the N-terminated rock-salt TiN(111) / fcc Ir(111) junction, listed from the bottom up, matched at 13:16 surface cells, strained by up to 0.4%, each crystal's close-packed rows turned from the last one's by 14° by r2SCAN + Landauer transport (remark: this method missed its lab check on sharp joins of pure metals; an idealized interface) => RA 1.65 fΩ m², mean electron reflection coefficient for incidence from the bottom TiN layer 67.0 %, ⟨R⟩ for electrons impinging from the top Ir lead 76.8 %, Landauer conductance per unit area 0.4367 ×10¹⁵ S/m²
the asymmetric 52.2° grain boundary (3 -4 0)/(2 -11 10) (Σ75) in bcc Mo by LAK + Landauer transport (remark: the same calculation in r2SCAN missed its lab check) => RA 0.999 fΩ m², R̄ (incident from (3 -4 0) grain) 53.5 %, R̄ (incident from (2 -11 10) grain) 52.8 %, Landauer conductance per unit area 0.5323 ×10¹⁵ S/m²
Σ61 (954)[-111] symmetric tilt grain boundary in fcc Ir by r2SCAN + Landauer transport (remark: this method missed its lab check; may not be converged) => RA 0.595 fΩ m², average electron reflection coefficient 54.3 %, Landauer conductance per unit area 0.9125 ×10¹⁵ S/m²
Σ27 (115)[1-10] symmetric tilt grain boundary in CsCl-type IrAl by r2SCAN + Landauer transport (remark: this method missed its lab check on pure metals' clean boundaries; may not be converged) => RA 10.2 fΩ m², average electron reflection coefficient 76.4 %, Landauer conductance per unit area 0.07497 ×10¹⁵ S/m²